DFT results

According to r2SCAN-D4//ωB97X-D3(BJ), the reaction GaCl2(NC4H8)(g) + e⁻ → GaCl2(g) + NC4H8⁻(g) (ligand: pyrrolidino) (remark: not checked against measurements) has a thermochemical threshold energy at 0 K of 2.38 eV. According to r²SCAN, a C interstitial defect (C_{i}) in aluminum nitride (in the q = -2 charge state) (remark: such values missed their lab check) has an initial-state N 1s binding-energy shift from the perfect crystal (one atom 1.5 Å from the defect's centre) of -2.19 eV, an initial-state N 1s binding-energy shift from the perfect crystal (one atom 2.6 Å from the defect's centre) of -1.46 eV, an initial-state N 1s binding-energy shift from the perfect crystal (mean over 2 atoms 2.8 Å from the defect's centre) of -1.55 eV, an initial-state N 1s binding-energy shift from the perfect crystal (mean over 2 atoms 3.1 Å from the defect's centre) of -0.95 eV and an initial-state N 1s binding-energy shift from the perfect crystal (mean over 2 atoms 3.2 Å from the defect's centre) of -0.86 eV. According to harmonic transition-state theory on rev-vdW-DF2, the reaction Ru(acac)2(CO)2* → Ru(CH3C(O)CHC(CH2)O)(acac)(CO)2* + H* on Ru(0001) precovered with 12.6 Si per nm² (1.59 nm² cell, acac: acetylacetonate) (remark: this method missed its lab check on clean surfaces' barriers; the layer has a lower arrangement that the search missed; the barrier may be far too high, as the path may not begin at the reactant's lowest pose; the surface itself rearranges; the layer rearranges into a lower form than its reference; the search may have missed a lower arrangement of the layer; only an estimate, as no saddle converged; may be too fast, as any rise to the separated fragments isn't counted) has a log10 of the reaction probability per collision from the gas (300 °C) of -6.3. At the r²SCAN level, H_i in a-In-Ga-Zn-O (In:Ga:Zn = 1:3:2) (charge: -1, H–Ga bond: 1.55 Å, nearest O to H: 2.33 Å) (remark: a learned potential made the glass; this method's wavenumbers just missed their lab check) shows a highest harmonic wavenumber of H of 1942 cm-1 and a Bader charge of H of -0.37 e. According to DD-r2SCAN + one-dimensional multiphonon theory with HSE06 coupling, Cr on the Si site (CrSi) in zinc-blende SiGe in F-43m (atomically ordered alloy, net magnetization 2 μB/cell (q = 0), 3 μB/cell (q = -1)) (remark: may be a broken-symmetry spin state; from an extrapolated curve; other routes probably dominate; such values missed their lab check badly, and real capture can be far faster) has a direct multiphonon capture cross-section at 300 K (electron capture at charge 0) of 1.1e-18 cm² and a direct multiphonon capture cross-section at 300 K (hole capture at charge -1) of 3.4e-23 cm². At the ωB97M-V//r2SCAN+rVV10 level, the reaction [C4H9O3P]H* + Hf(NEtMe)4 → [C4H9O3P]Hf(NEtMe)3* + HNEtMe (Hf(NEtMe)4 = tetrakis(ethylmethylamido)hafnium) at a full inhibitor layer of butylphosphonic acid (bound by BuPO3H2 + OH* → PC4H10O3* + H2O; 3.3 per nm²), less one molecule per cell, on a-HfO2 slab with 6.7 surface OH per nm² (in-plane cell area 1.19 nm²) (remark: not checked against measurements; one patch of a glass that a learned potential made; other bonds change too; the separated products may be too high) shows a reaction energy (from the separated reactants to the separated products) of -1.36 eV. At the PBEsol on rescaled r2SCAN geometries level, the W_Cu–P_Cu defect pair in copper in Fm-3m (108-atom host supercell) (remark: the same calculation in r2SCAN missed its lab check on indium's pairs in Cu and Ag) shows a binding energy (of the most stable configuration found, positive if they attract) of 0.369 eV. According to PBEsol ΔSCF on r2SCAN+rVV10 geometries, an O atom (in C6H20HfN3O3Sn; bonded to H and Sn; accepting an H bond from O) of the adsorbed product of the step Sn-O-H* + Hf(NMe2)4 → Sn-O-Hf(NMe2)3* + HNMe2 (earlier: SnCl4 binds at O-H and loses Cl as HCl, then H2O replaces the grafted group's Cl with OH, releasing HCl (three times)) on α-cristobalite SiO2(101) with 4.9 single silanols per nm² (coverage 0.61 per nm²) (remark: its lab check passed, but had no case like this; the product may have lower forms) has a core-level O 1s binding energy (from the vacuum level of the adsorbate-free surface, calibrated to one measured line) of 537.66 eV and a core-level O 1s binding-energy shift (relative to the substrate's own line) of -0.28 eV. According to rev-vdW-DF2, NH2 adsorbed on F-precovered Mo(110) with 10.7 F atoms per nm² (slab cell with a surface area of 1.12 nm²) (remark: the layer has a lower arrangement that the search missed) has a shortest bond from adsorbate N to surface Mo of 2.13 Å and a longest N-H bond length within the adsorbate of 1.03 Å. At the transition-state theory on r2SCAN+rVV10 level, the reaction MoO2Cl2 → MoO2Cl* + Cl* at a full inhibitor layer of butanal (bound by butanal → C4H7O* + ½ H2; 5.6 per nm²) on TiN(100) (clean surface) (A = 1.78 nm², P = 10 Pa) (remark: not checked against measurements; from a constrained structure, not a true saddle; the top may be a constrained point on the way into the layer; with estimated vibrations) shows a Arrhenius activation energy of the reaction from the adsorbed state (400 °C) of 0.88 eV, a log10 of the prefactor of the reaction from the adsorbed state in s⁻¹ (400 °C) of 12.2, a log10 of the rate constant of the reaction from the adsorbed state in s⁻¹ (400 °C) of 5.6, a log10 of the reverse rate constant in s⁻¹ (400 °C) of 4.1 and a log10 of the forward rate per site in s⁻¹, ignoring the reverse reaction (400 °C) of -3.3. According to r2SCAN+rVV10, a vacuum-separated ZrO2 (110) slab containing 8 cation planes and constructed from the non-centrosymmetric orthorhombic structure (space group Pca2_1) (bulk P ∥ c, 2×1 cell, adsorbate-free) (remark: not checked against measurements; the k-mesh can miss a band edge) has an ionisation energy (mean of both faces) of 5.83 eV, an electron affinity (mean of both faces) of 1.85 eV and a computed band gap (counting any surface states) of 3.98 eV. According to a collision-limit estimate on ωB97M-V//PBE0-D3(BJ), the gas-phase reaction TiH(NMe2)3 → TiH(NMe2)2 + NMe2 (remark: not checked against measurements; unsure, as CCSD(T) disagrees) has a log10 of an upper bound on the high-pressure rate constant in s⁻¹ (200 °C) of -16.0, a log10 of an upper bound on the high-pressure rate constant in s⁻¹ (300 °C) of -9.7 and a log10 of an upper bound on the high-pressure rate constant in s⁻¹ (400 °C) of -5.3.